Relaxed structures from a DFT study of Zr at the coincidence interface of Mo(110) with Ti-terminated TiN(111)

They can include metastable forms and reference structures, such as a clean host or a free molecule. Learned potentials proposed many of the starting structures, and made any amorphous part.

A periodic cell (Mo83N39Ti52Zr), relaxed in r2SCAN with the first 40 atoms held:
175
Lattice="7.2762 2.5725 0 -1.819 12.8626 0 1.4082 1.3979 23.1221" pbc="T T T"
N 3.259 3.461 18.85
N 6.189 3.461 18.849
N 0.016 13.747 18.849
N 1.681 6.017 18.855
N 4.643 6.024 18.851
N 7.595 6.029 18.851
N 3.031 8.578 18.867
N 5.992 8.583 18.862
N 7.358 11.148 18.868
N 1.496 11.155 18.86
N 4.421 11.15 18.865
N 2.935 13.741 18.851
N 5.852 13.734 18.855
Ti 1.846 2.611 20.042
Ti 4.768 2.605 20.049
Ti 3.209 5.189 20.025
Ti 6.176 5.189 20.032
Ti 1.546 7.737 20.031
Ti 4.521 7.745 20.024
Ti 7.502 7.755 20.022
Ti 2.92 10.304 20.05
Ti 5.861 10.306 20.041
Ti -0.001 10.304 20.053
Ti 1.472 12.885 20.053
Ti 4.369 12.88 20.054
Ti 5.852 15.462 20.052
Mo 3.229 3.897 22.427
Mo 5.931 3.897 22.409
Mo 2.426 6.517 22.389
Mo 5.132 6.501 22.402
Mo 7.82 6.482 22.423
Mo 1.534 9.121 22.399
Mo 4.26 9.118 22.399
Mo 6.982 9.105 22.392
Mo 0.562 11.66 22.371
Mo 3.323 11.675 22.378
Mo 6.073 11.687 22.39
Mo -0.437 14.193 22.389
Mo 2.311 14.204 22.375
Mo 5.072 14.217 22.37
Mo 0.949 1.242 1.49
Mo 0.051 3.823 1.516
Mo 2.771 3.82 1.514
Mo 5.495 3.819 1.497
Mo 1.891 6.394 1.502
Mo 4.61 6.395 1.518
Mo 0.975 8.974 1.469
Mo 3.709 8.971 1.475
Mo 6.441 8.968 1.489
Mo 0.048 11.542 1.46
Mo 2.78 11.546 1.461
Mo 5.516 11.547 1.461
Mo 1.86 14.107 1.478
Mo 4.59 14.11 1.47
Mo 1.868 2.537 3.712
Mo 4.594 2.534 3.713
Mo 0.961 5.109 3.716
Mo 3.69 5.108 3.718
Mo 6.419 5.107 3.718
Mo 0.053 7.681 3.696
Mo 2.777 7.685 3.708
Mo 5.506 7.681 3.709
Mo -0.858 10.254 3.695
Mo 1.874 10.255 3.692
Mo 4.602 10.254 3.696
Mo 0.954 12.827 3.697
Mo 3.687 12.827 3.692
Mo 5.5 15.401 3.699
Mo 0.955 1.252 5.946
Mo 0.043 3.824 5.946
Mo 1.868 6.396 5.939
Mo 4.593 6.395 5.945
Mo 0.961 8.973 5.929
Mo 3.695 8.964 5.923
Mo 6.42 8.966 5.933
Mo 0.041 11.548 5.919
Mo 2.776 11.544 5.915
Mo 5.509 11.539 5.914
Mo 1.864 14.12 5.932
Mo 4.593 14.112 5.94
Mo 2.771 3.824 5.951
Mo 5.502 3.825 5.95
Mo 0.031 7.669 8.127
Mo 1.854 10.238 8.094
Mo 4.59 10.247 8.126
Mo -0.852 10.253 8.132
Mo 3.717 12.855 8.108
Mo 1.859 2.544 8.172
Mo 4.6 2.548 8.173
Mo 0.941 5.102 8.178
Mo 3.675 5.103 8.18
Mo 6.409 5.109 8.185
Mo 2.755 7.674 8.151
Mo 5.488 7.674 8.159
Mo 0.962 12.841 8.152
Mo 5.508 15.421 8.16
Mo 0.018 11.594 10.345
Mo 0.998 1.283 10.404
Mo 2.762 3.812 10.403
Mo 5.525 3.836 10.407
Mo 1.789 6.345 10.38
Mo 4.528 6.358 10.388
Mo 7.275 6.372 10.398
Mo 0.895 8.942 10.385
Mo 3.654 8.871 10.396
Mo 6.351 8.922 10.381
Zr 2.77 11.558 10.387
Mo 5.562 11.553 10.36
Mo 1.9 14.194 10.383
Mo 4.676 14.163 10.368
Ti 1.806 2.605 12.733
Ti 4.707 2.598 12.729
Ti 0.349 5.178 12.738
Ti 3.276 5.176 12.73
Ti 6.186 5.175 12.728
Ti 5.789 15.46 12.739
Ti 1.713 7.734 12.758
Ti 4.683 7.737 12.753
Ti 0.076 10.293 12.755
Ti 3.046 10.259 12.826
Ti 6.004 10.309 12.753
Ti 1.421 12.894 12.761
Ti 4.387 12.883 12.77
N 3.26 1.742 13.937
N 1.778 4.326 13.921
N 4.701 4.319 13.925
N 7.618 4.317 13.933
N 0.23 6.899 13.917
N 3.185 6.898 13.918
N 6.128 6.901 13.921
N 1.584 9.451 13.944
N 4.552 9.458 13.937
N 0.015 12.021 13.936
N 2.954 12.026 13.934
N 5.908 12.027 13.934
N 4.365 14.6 13.938
Ti 3.226 3.461 15.131
Ti 6.153 3.456 15.131
Ti 1.707 6.038 15.137
Ti 4.642 6.037 15.134
Ti 7.574 6.038 15.133
Ti 0.143 8.605 15.14
Ti 6.039 8.615 15.14
Ti 1.525 11.175 15.143
Ti 4.468 11.178 15.147
Ti -0.015 13.745 15.132
Ti 2.92 13.736 15.129
Ti 5.858 13.742 15.134
Ti 3.094 8.6 15.155
N 1.795 2.599 16.389
N 4.722 2.597 16.391
N 3.201 5.168 16.386
N 6.139 5.169 16.386
N 1.631 7.737 16.396
N 4.587 7.737 16.392
N 7.534 7.74 16.386
N 0.071 10.311 16.402
N 3.014 10.311 16.405
N 5.96 10.311 16.399
N 1.48 12.886 16.4
N 4.412 12.885 16.402
N 5.83 15.459 16.395
Ti 3.124 6.873 17.644
Ti 6.076 6.878 17.645
Ti 4.504 9.437 17.65
Ti 7.451 9.44 17.646
Ti 1.75 4.311 17.65
Ti 4.694 4.314 17.654
Ti 7.633 4.314 17.656
Ti 1.564 9.438 17.652
Ti 0.048 12.021 17.656
Ti 2.976 12.017 17.656
Ti 5.906 12.012 17.652
Ti 1.471 14.603 17.657
Ti 4.399 14.598 17.656

A slab (Mo83N39Ti52Zr, net moment 8.1 μB), relaxed in r2SCAN with the first 40 atoms held:
175
Lattice="7.2762 2.5725 0 -1.819 12.8626 0 0 0 33.65" pbc="T T F"
N 1.835 0.884 12.577
N 0.319 3.456 12.578
N 3.259 3.461 12.578
N 6.189 3.461 12.577
N 1.681 6.017 12.583
N 4.643 6.024 12.578
N 0.082 8.575 12.595
N 3.031 8.578 12.595
N 5.992 8.583 12.59
N -1.424 11.161 12.583
N 1.496 11.155 12.588
N 4.421 11.15 12.592
N 2.935 13.741 12.579
Ti 1.846 2.611 13.77
Ti 4.768 2.605 13.777
Ti 0.226 5.182 13.75
Ti 3.209 5.189 13.752
Ti 6.176 5.189 13.76
Ti 1.546 7.737 13.759
Ti 4.521 7.745 13.751
Ti -0.001 10.304 13.781
Ti 2.92 10.304 13.777
Ti 5.861 10.306 13.769
Ti -1.424 12.889 13.78
Ti 1.472 12.885 13.781
Ti 4.369 12.88 13.781
Mo 1.382 1.33 16.116
Mo 5.931 3.897 16.137
Mo -0.294 6.532 16.12
Mo 2.426 6.517 16.117
Mo 5.132 6.501 16.129
Mo -1.203 9.114 16.118
Mo 1.534 9.121 16.127
Mo 4.26 9.118 16.127
Mo 0.562 11.66 16.099
Mo 3.323 11.675 16.106
Mo 2.311 14.204 16.103
Mo 5.072 14.217 16.098
Mo 0.544 3.909 16.151
Mo 3.229 3.897 16.155
Ti 1.795 2.604 6.5
Ti 4.732 2.603 6.5
Ti 0.252 5.179 6.499
Ti 3.193 5.178 6.499
Ti 6.132 5.177 6.5
Ti 1.647 7.751 6.5
Ti 4.588 7.751 6.499
Ti 0.105 10.322 6.502
Ti 3.043 10.323 6.502
Ti 5.983 10.323 6.501
Ti -1.427 12.893 6.501
Ti 1.509 12.894 6.502
Ti 4.445 12.894 6.502
N 0.342 1.745 7.635
N 3.278 1.745 7.637
N 1.742 4.319 7.633
N 4.68 4.319 7.634
N 0.196 6.888 7.636
N 3.137 6.89 7.635
N 6.078 6.891 7.634
N 1.591 9.459 7.638
N 4.531 9.46 7.637
N 0.055 12.033 7.639
N 2.992 12.032 7.64
N 5.929 12.031 7.64
N 4.395 14.606 7.638
Ti 1.824 0.884 8.855
Ti 0.289 3.459 8.851
Ti 3.228 3.459 8.852
Ti 6.165 3.458 8.854
Ti 1.683 6.03 8.852
Ti 4.625 6.031 8.851
Ti 0.136 8.598 8.857
Ti 3.076 8.599 8.855
Ti 6.017 8.601 8.854
Ti -1.401 11.171 8.857
Ti 1.536 11.17 8.857
Ti 4.473 11.169 8.858
Ti 2.94 13.745 8.856
N 1.789 2.6 10.114
N 4.723 2.6 10.116
N 0.242 5.168 10.113
N 3.186 5.169 10.113
N 6.127 5.171 10.112
N 1.625 7.738 10.118
N 4.571 7.739 10.115
N 0.079 10.311 10.122
N 3.017 10.31 10.122
N 5.958 10.31 10.121
N -1.441 12.889 10.117
N 1.49 12.887 10.12
N 4.422 12.885 10.121
Ti 0.354 1.743 11.386
Ti 3.289 1.742 11.386
Ti 1.744 4.31 11.38
Ti 4.69 4.313 11.383
Ti 0.168 6.868 11.377
Ti 3.118 6.873 11.375
Ti 6.07 6.878 11.376
Ti 1.562 9.44 11.381
Ti 4.5 9.439 11.379
Ti 0.05 12.024 11.383
Ti 2.976 12.02 11.382
Ti 5.905 12.016 11.381
Ti 4.4 14.601 11.385
Mo -0.368 2.645 18.348
Mo 2.363 2.64 18.343
Mo 5.093 2.642 18.326
Mo 0.577 7.799 18.345
Mo -0.344 10.373 18.317
Mo 2.39 10.374 18.325
Mo 5.122 10.373 18.329
Mo -1.271 12.934 18.323
Mo 1.462 12.94 18.316
Mo 4.196 12.944 18.317
Mo 1.465 5.224 18.366
Mo 4.185 5.224 18.365
Mo 3.302 7.798 18.356
Mo 6.024 7.8 18.37
Mo 5.107 14.226 20.548
Mo 1.464 1.361 20.556
Mo 0.56 3.934 20.57
Mo 3.287 3.932 20.563
Mo 6.013 3.931 20.562
Mo -0.355 6.513 20.564
Mo 2.375 6.517 20.574
Mo 5.106 6.508 20.569
Mo -1.257 9.085 20.566
Mo 1.471 9.087 20.566
Mo 4.195 9.089 20.569
Mo 0.562 11.652 20.556
Mo 3.291 11.654 20.558
Mo 2.377 14.22 20.559
Mo 2.377 2.649 22.791
Mo 5.109 2.648 22.788
Mo -0.35 2.651 22.79
Mo 1.469 5.228 22.793
Mo 4.199 5.226 22.794
Mo 0.564 7.805 22.806
Mo 3.291 7.8 22.8
Mo 6.016 7.804 22.803
Mo -0.353 10.372 22.793
Mo 2.377 10.371 22.8
Mo 5.108 10.369 22.798
Mo -1.259 12.933 22.796
Mo 1.466 12.939 22.793
Mo 4.193 12.935 22.799
Mo 1.466 1.366 25.017
Mo 0.558 3.935 25.03
Mo 3.289 3.936 25.023
Mo 6.021 3.938 25.027
Mo -0.356 6.501 25.025
Mo 2.376 6.505 25.032
Mo 5.111 6.508 25.022
Mo -1.261 9.086 25.03
Mo 1.46 9.076 25.034
Mo 3.293 11.667 25.031
Mo 2.38 14.234 25.025
Mo 5.112 14.239 25.018
Mo 4.175 9.095 25.065
Mo 0.579 11.648 25.06
Mo 4.197 5.21 27.15
Mo -0.346 2.652 27.152
Mo 2.386 2.667 27.15
Mo 5.13 2.658 27.156
Mo 1.45 5.22 27.156
Mo 3.316 7.706 27.166
Mo 0.552 7.788 27.151
Mo 6.012 7.783 27.172
Mo -0.433 10.382 27.164
Mo 5.182 10.361 27.165
Mo -1.255 12.957 27.171
Mo 1.438 13.035 27.165
Mo 4.199 12.953 27.15
Zr 2.375 10.372 27.513

A slab (Mo84N39Ti52Zr, net moment 7.9 μB), relaxed in r2SCAN with the first 40 atoms held:
176
Lattice="7.2762 2.5725 0 -1.819 12.8626 0 0 0 33.65" pbc="T T F"
N 1.835 0.884 12.577
N 0.319 3.456 12.578
N 3.259 3.461 12.578
N 6.189 3.461 12.577
N 1.681 6.017 12.583
N 4.643 6.024 12.578
N 0.082 8.575 12.595
N 3.031 8.578 12.595
N 5.992 8.583 12.59
N -1.424 11.161 12.583
N 1.496 11.155 12.588
N 4.421 11.15 12.592
N 2.935 13.741 12.579
Ti 1.846 2.611 13.77
Ti 4.768 2.605 13.777
Ti 0.226 5.182 13.75
Ti 3.209 5.189 13.752
Ti 6.176 5.189 13.76
Ti 1.546 7.737 13.759
Ti 4.521 7.745 13.751
Ti -0.001 10.304 13.781
Ti 2.92 10.304 13.777
Ti 5.861 10.306 13.769
Ti -1.424 12.889 13.78
Ti 1.472 12.885 13.781
Ti 4.369 12.88 13.781
Mo 1.382 1.33 16.116
Mo 5.931 3.897 16.137
Mo -0.294 6.532 16.12
Mo 2.426 6.517 16.117
Mo 5.132 6.501 16.129
Mo -1.203 9.114 16.118
Mo 1.534 9.121 16.127
Mo 4.26 9.118 16.127
Mo 0.562 11.66 16.099
Mo 3.323 11.675 16.106
Mo 2.311 14.204 16.103
Mo 5.072 14.217 16.098
Mo 0.544 3.909 16.151
Mo 3.229 3.897 16.155
Zr -1.384 11.203 4.341
Ti 1.793 2.598 6.488
Ti 4.763 2.58 6.482
Ti 0.247 5.186 6.491
Ti 3.197 5.177 6.487
Ti 6.136 5.173 6.491
Ti 1.64 7.752 6.491
Ti 4.593 7.753 6.488
Ti 0.072 10.344 6.526
Ti 3.036 10.325 6.49
Ti 5.982 10.357 6.482
Ti -1.425 12.859 6.529
Ti 1.479 12.871 6.478
Ti 4.467 12.912 6.529
N 3.282 1.739 7.612
N 0.341 1.764 7.635
N 1.742 4.316 7.62
N 4.683 4.31 7.618
N 0.19 6.893 7.624
N 3.137 6.891 7.622
N 6.078 6.889 7.626
N 1.606 9.45 7.637
N 4.531 9.466 7.62
N 2.968 12.024 7.629
N 0.056 12.033 7.682
N 5.927 12.033 7.677
N 4.394 14.604 7.68
Ti 0.292 3.467 8.846
Ti 3.231 3.455 8.838
Ti 1.684 6.031 8.843
Ti 4.625 6.027 8.841
Ti 3.083 8.595 8.847
Ti 6.016 8.607 8.845
Ti 1.826 0.898 8.853
Ti 6.164 3.469 8.855
Ti 0.143 8.59 8.859
Ti -1.404 11.17 8.911
Ti 1.541 11.16 8.861
Ti 4.461 11.164 8.854
Ti 2.923 13.736 8.852
N 1.79 2.606 10.112
N 4.722 2.599 10.112
N 0.242 5.172 10.11
N 3.187 5.168 10.106
N 6.127 5.176 10.111
N 1.629 7.735 10.116
N 4.575 7.737 10.111
N 0.082 10.305 10.134
N 3.017 10.303 10.124
N 5.957 10.31 10.118
N -1.442 12.896 10.127
N 1.486 12.885 10.122
N 4.414 12.882 10.129
Ti 0.354 1.741 11.383
Ti 3.289 1.744 11.385
Ti 1.744 4.31 11.377
Ti 4.688 4.314 11.381
Ti 0.169 6.866 11.376
Ti 3.118 6.873 11.372
Ti 6.07 6.878 11.373
Ti 1.561 9.44 11.379
Ti 4.5 9.438 11.377
Ti 0.052 12.025 11.386
Ti 2.98 12.022 11.38
Ti 5.905 12.012 11.384
Ti 4.397 14.602 11.388
Mo 2.362 2.641 18.341
Mo 5.092 2.641 18.331
Mo 0.579 7.797 18.343
Mo -0.346 10.374 18.319
Mo 2.39 10.373 18.323
Mo 5.124 10.372 18.331
Mo -1.272 12.935 18.322
Mo 1.461 12.94 18.317
Mo 4.195 12.944 18.316
Mo -0.367 2.645 18.351
Mo 1.465 5.224 18.371
Mo 4.184 5.221 18.363
Mo 3.304 7.796 18.357
Mo 6.023 7.797 18.369
Mo 1.462 1.359 20.56
Mo 0.561 3.932 20.572
Mo 3.287 3.93 20.569
Mo 6.012 3.93 20.565
Mo -0.352 6.513 20.569
Mo 2.378 6.511 20.572
Mo 5.108 6.507 20.573
Mo -1.256 9.084 20.556
Mo 1.471 9.085 20.561
Mo 4.197 9.086 20.565
Mo 0.561 11.653 20.552
Mo 3.291 11.654 20.553
Mo 2.373 14.223 20.556
Mo 5.105 14.224 20.553
Mo -0.35 2.649 22.802
Mo 2.379 2.649 22.799
Mo 5.108 2.648 22.796
Mo 1.469 5.223 22.801
Mo 4.198 5.223 22.802
Mo 0.559 7.796 22.798
Mo 3.288 7.796 22.799
Mo 6.017 7.796 22.8
Mo -0.351 10.367 22.791
Mo 2.378 10.368 22.793
Mo 5.107 10.369 22.796
Mo -1.259 12.938 22.794
Mo 1.469 12.938 22.792
Mo 4.197 12.939 22.791
Mo 1.47 1.361 25.036
Mo 0.56 3.934 25.041
Mo 3.29 3.934 25.039
Mo 6.018 3.934 25.038
Mo -0.352 6.51 25.04
Mo 2.377 6.509 25.041
Mo 5.107 6.508 25.041
Mo -1.261 9.083 25.035
Mo 1.467 9.084 25.036
Mo 4.195 9.083 25.038
Mo 0.559 11.654 25.032
Mo 3.287 11.655 25.033
Mo 2.379 14.225 25.034
Mo 5.107 14.226 25.033
Mo -0.346 2.65 27.163
Mo 2.382 2.649 27.163
Mo 5.11 2.649 27.162
Mo 1.47 5.223 27.163
Mo 4.2 5.223 27.163
Mo 0.556 7.796 27.162
Mo 3.286 7.796 27.163
Mo 6.016 7.796 27.163
Mo -0.353 10.368 27.161
Mo 2.375 10.368 27.161
Mo 5.103 10.369 27.162
Mo -1.258 12.939 27.161
Mo 1.469 12.939 27.161
Mo 4.196 12.94 27.161

A slab (Mo84N39Ti52Zr, net moment 3.7 μB), relaxed in r2SCAN with the first 40 atoms held:
176
Lattice="7.2762 2.5725 0 -1.819 12.8626 0 0 0 33.65" pbc="T T F"
N 1.835 0.884 12.577
N 0.319 3.456 12.578
N 3.259 3.461 12.578
N 6.189 3.461 12.577
N 1.681 6.017 12.583
N 4.643 6.024 12.578
N 0.082 8.575 12.595
N 3.031 8.578 12.595
N 5.992 8.583 12.59
N -1.424 11.161 12.583
N 1.496 11.155 12.588
N 4.421 11.15 12.592
N 2.935 13.741 12.579
Ti 1.846 2.611 13.77
Ti 4.768 2.605 13.777
Ti 0.226 5.182 13.75
Ti 3.209 5.189 13.752
Ti 6.176 5.189 13.76
Ti 1.546 7.737 13.759
Ti 4.521 7.745 13.751
Ti -0.001 10.304 13.781
Ti 2.92 10.304 13.777
Ti 5.861 10.306 13.769
Ti -1.424 12.889 13.78
Ti 1.472 12.885 13.781
Ti 4.369 12.88 13.781
Mo 1.382 1.33 16.116
Mo 5.931 3.897 16.137
Mo -0.294 6.532 16.12
Mo 2.426 6.517 16.117
Mo 5.132 6.501 16.129
Mo -1.203 9.114 16.118
Mo 1.534 9.121 16.127
Mo 4.26 9.118 16.127
Mo 0.562 11.66 16.099
Mo 3.323 11.675 16.106
Mo 2.311 14.204 16.103
Mo 5.072 14.217 16.098
Mo 0.544 3.909 16.151
Mo 3.229 3.897 16.155
Zr -1.358 11.18 4.342
Ti 1.793 2.597 6.487
Ti 4.765 2.578 6.476
Ti 0.248 5.188 6.49
Ti 3.196 5.177 6.481
Ti 6.137 5.172 6.491
Ti 1.641 7.754 6.489
Ti 4.595 7.752 6.486
Ti 0.073 10.341 6.543
Ti 3.034 10.329 6.488
Ti 5.981 10.363 6.475
Ti -1.425 12.859 6.535
Ti 1.479 12.866 6.472
Ti 4.467 12.91 6.535
N 3.282 1.739 7.611
N 0.342 1.762 7.633
N 1.742 4.317 7.618
N 4.683 4.31 7.615
N 0.19 6.894 7.622
N 3.137 6.891 7.619
N 6.079 6.89 7.624
N 1.606 9.449 7.636
N 4.532 9.465 7.617
N 2.97 12.024 7.631
N 0.055 12.033 7.686
N 5.926 12.033 7.682
N 4.395 14.603 7.68
Ti 0.292 3.466 8.845
Ti 3.231 3.458 8.836
Ti 1.686 6.031 8.841
Ti 4.625 6.029 8.839
Ti 3.08 8.595 8.846
Ti 6.017 8.607 8.843
Ti 1.825 0.896 8.855
Ti 6.165 3.469 8.856
Ti 0.144 8.59 8.863
Ti -1.405 11.17 8.911
Ti 1.542 11.161 8.864
Ti 4.463 11.162 8.856
Ti 2.923 13.737 8.852
N 1.79 2.606 10.111
N 4.721 2.6 10.11
N 0.242 5.172 10.109
N 3.187 5.168 10.105
N 6.127 5.176 10.11
N 1.63 7.734 10.116
N 4.574 7.738 10.11
N 0.082 10.305 10.135
N 3.018 10.303 10.125
N 5.957 10.309 10.118
N -1.442 12.897 10.127
N 1.486 12.886 10.121
N 4.413 12.881 10.13
Ti 0.354 1.742 11.384
Ti 3.289 1.744 11.385
Ti 1.744 4.31 11.376
Ti 4.688 4.314 11.38
Ti 0.169 6.866 11.375
Ti 3.118 6.873 11.371
Ti 6.069 6.878 11.372
Ti 1.561 9.44 11.38
Ti 4.5 9.437 11.377
Ti 0.052 12.025 11.386
Ti 2.979 12.021 11.381
Ti 5.905 12.012 11.385
Ti 4.397 14.602 11.388
Mo 2.362 2.641 18.341
Mo 5.092 2.641 18.331
Mo 0.579 7.797 18.343
Mo -0.346 10.374 18.319
Mo 2.39 10.373 18.323
Mo 5.124 10.371 18.331
Mo -1.272 12.935 18.322
Mo 1.461 12.939 18.317
Mo 4.195 12.944 18.316
Mo -0.368 2.645 18.351
Mo 1.465 5.223 18.371
Mo 4.184 5.221 18.363
Mo 3.304 7.796 18.357
Mo 6.023 7.797 18.369
Mo 1.462 1.359 20.56
Mo 0.56 3.931 20.572
Mo 3.287 3.93 20.569
Mo 6.012 3.93 20.565
Mo -0.352 6.513 20.569
Mo 2.378 6.51 20.572
Mo 5.108 6.507 20.573
Mo -1.256 9.083 20.556
Mo 1.471 9.085 20.56
Mo 4.197 9.085 20.565
Mo 0.56 11.652 20.552
Mo 3.291 11.654 20.553
Mo 2.373 14.222 20.556
Mo 5.105 14.223 20.553
Mo -0.35 2.649 22.801
Mo 2.379 2.648 22.799
Mo 5.108 2.648 22.796
Mo 1.469 5.223 22.801
Mo 4.197 5.222 22.802
Mo 0.559 7.796 22.798
Mo 3.288 7.796 22.799
Mo 6.016 7.795 22.8
Mo -0.351 10.367 22.791
Mo 2.377 10.368 22.793
Mo 5.106 10.368 22.796
Mo -1.259 12.937 22.794
Mo 1.468 12.938 22.792
Mo 4.196 12.939 22.791
Mo 1.47 1.361 25.035
Mo 0.56 3.934 25.04
Mo 3.29 3.933 25.039
Mo 6.018 3.933 25.037
Mo -0.352 6.509 25.039
Mo 2.377 6.508 25.041
Mo 5.107 6.508 25.041
Mo -1.262 9.083 25.035
Mo 1.466 9.083 25.036
Mo 4.195 9.083 25.038
Mo 0.559 11.654 25.032
Mo 3.287 11.655 25.033
Mo 2.379 14.224 25.034
Mo 5.107 14.225 25.032
Mo -0.347 2.649 27.162
Mo 2.382 2.648 27.162
Mo 5.11 2.648 27.162
Mo 1.47 5.223 27.163
Mo 4.2 5.222 27.163
Mo 0.556 7.795 27.162
Mo 3.285 7.795 27.162
Mo 6.016 7.795 27.163
Mo -0.353 10.367 27.161
Mo 2.374 10.368 27.161
Mo 5.103 10.368 27.161
Mo -1.258 12.939 27.161
Mo 1.469 12.939 27.161
Mo 4.196 12.939 27.161
